CaIr4Zn8 [I4/mmm] by r²SCAN => CIE 1976 lightness 72, CIELAB a* 5, CIELAB b* 10, chroma (C*_ab) 11
SrCuZn2Al [Imm2] by r²SCAN => CIE 1976 lightness 87, CIELAB a* -2, CIELAB b* 6, chroma (C*_ab) 6
Ba3Pt2Bi3 [Cmcm] by r2SCAN+rVV10 => CIE 1976 lightness 69, CIELAB a* -5, CIELAB b* -3, chroma (C*_ab) 6
Zr6CuIn2 [P-62m] by r²SCAN => CIE 1976 lightness 77, CIELAB a* 1, CIELAB b* 4, chroma (C*_ab) 4
V2CuZn [Pmma] by r²SCAN => CIE 1976 lightness 78, CIELAB a* -1, CIELAB b* 0.00, chroma (C*_ab) 1
Ta4ZnGe [P4/mcc] by r²SCAN => CIE 1976 lightness 78, CIELAB a* -1, CIELAB b* 2, chroma (C*_ab) 3
PrIr2B2 [Fddd] by r²SCAN => CIE 1976 lightness 68, CIELAB a* 0.00, CIELAB b* -6, chroma (C*_ab) 6
La3Te2S [C2/m] by r2SCAN+rVV10 => CIE 1976 lightness 49, CIELAB a* 7, CIELAB b* -4, chroma (C*_ab) 8
YCo4Si [P-6m2] by r²SCAN => CIE 1976 lightness 83, CIELAB a* 1, CIELAB b* 7, chroma (C*_ab) 7
Nb5Pd4Pt [P4/mmm] by r²SCAN => CIE 1976 lightness 84, CIELAB a* 0.00, CIELAB b* 12, chroma (C*_ab) 12
PdAu2Zn7 [P3m1] by r²SCAN => CIE 1976 lightness 89, CIELAB a* 5, CIELAB b* 6, chroma (C*_ab) 8
SrIr2Zn2B [P4/mmm] by r²SCAN => CIE 1976 lightness 67, CIELAB a* 7, CIELAB b* -5, chroma (C*_ab) 9
YVSn [P4/nmm] by r²SCAN => CIE 1976 lightness 70, CIELAB a* 4, CIELAB b* -6, chroma (C*_ab) 7
Cu2Ge2AsP3 [C2] by r²SCAN => CIE 1976 lightness 55, CIELAB a* -5, CIELAB b* -14, chroma (C*_ab) 14
HfIrGe [Pnma] by r²SCAN => CIE 1976 lightness 76, CIELAB a* 1, CIELAB b* 5, chroma (C*_ab) 5
BaPt3In4 [R-3m] by r²SCAN => CIE 1976 lightness 85, CIELAB a* -2, CIELAB b* 18, chroma (C*_ab) 18